Computed values

HfTaNbN3 [P21/m], neutral Nb vacancy, 24-atom cell by DFT-PBEsol => mean outward shift of the defect site's first shell of neighbours 0.002 Å, largest shift of a host atom 0.214 Å
Sn2S3Se [Pm], sheet, 2 layers by PBE+D3(BJ) => electron effective mass 0.36 m_e